With HSE06 with spin-orbit coupling, we obtain for Mg3W4Se4S4Cl6 (P3) an excess of the least direct gap over the band gap by HSE06 with spin-orbit coupling of 0.00 eV and a narrowing of HSE06's band gap by spin-orbit coupling of 0.33 eV.
With r2SCAN meta-GGA, we obtain for the (20$\bar{1}$) surface plane of Ti$_8$TaW$_{11}$N$_{20}$ (titanium tantalum tungsten nitride) (Pm) a surface energy of 2.8 J/m2.
With r2SCAN meta-GGA, we obtain for CoNiAs2 (Pmma) a formation energy of -0.2 eV/atom.
With r²SCAN+U, we obtain for Li3Ni2Al3O8 (C2/m) a volume of 8 Å³/atom.